Q: What does r2SCAN give for the (11-20) surface of BaPt (space group P63/mmc) (7.5 Å film)?
A: The electron work function is 2.56 eV.

Task: estimate the SevenNet-l3i5 (machine-learned potential) result for neutral Vac_S (5-fold site) in Ba6ZrS8 (space group Fm-3m, cubic) (30-atom simulation cell, with respect to the elemental phases).
Answer: energy of formation 3.06 eV

Task: estimate the PBEsol result for neutral Zn_i in Ba3Zn4Si4 (space group Immm, orthorhombic) (cell size N_atoms = 33).
Answer: N(E) within ~0.4 eV of E_F 0.326 states/eV per atom

Q: What does MACE-MPA-0 (machine-learned potential) give for AlGaPAs (space group I-4m2, tetragonal) (remark: doubtful: the cell and its end members may not have kept one structure)?
A: The mixing energy relative to Al2PAs and Ga2PAs in the P4/mmm structure is 9.056 meV per atom.

Task: estimate the PET-MAD-S 1.6 (machine-learned potential) result for Sc4Pb3Ge5 (space group Cm, monoclinic).
Answer: enthalpy of formation -0.38 eV/atom

Q: What does r2SCAN give for SrCaY4O8 (space group Amm2, orthorhombic)?
A: The G_H is 54.10 GPa, the Hill-averaged Young's modulus is 142.4 GPa, the mixing energy relative to SrY2O4 and CaY2O4 in the Cmcm structure is 1.522 meV per atom, the Poisson's ratio (Voigt–Reuss–Hill average) is 0.317, the isotropic aggregate V_P is 6.349 km/s and the v_t (polycrystal) is 3.290 km/s.

Q: What does HSE06 give for the (11-20) surface of IrB (space group P-6m2) (10.6 Å film)?
A: The N(E) within ~0.2 eV of E_F is 0.323 states/eV per atom.

Task: estimate the HSE06 result for Mg2RuCoSb2 (space group C2/c, monoclinic) (remark: doubtful: the cells may be in different spin or electronic states, so their differences needn't come from the stated change).
Answer: max. atomic spin moment m_s 1.181 μ_B

Q: What does v2-sregTM give for PrMnSi (100) (space group P4/nmm, tetragonal) (3.9 Å thin film)?
A: The net magnetization is 1.82 Bohr magnetons per atom.

Q: What does HLE16 give for the (11-20) surface of RbK3Na2As2 (space group P3m1) (8.0 Å film)?
A: The valence band maximum below the vacuum level is 2.42 eV.

Q: What does rev-vdW-DF2 give for Sn_Al (11-fold site) in Pt2Al3 (space group P-3m1, trigonal) (site fraction 1/27) (remark: doubtful: it includes the strain energy of another functional's geometry)?
A: The substitution energy E_sub is 1.34 eV.

Q: What does r2SCAN give for Ir2Ni (010) (space group Immm, orthorhombic) (12.9 Å thin film)?
A: The N(E) within ~0.2 eV of E_F is 1.190 states/eV per atom.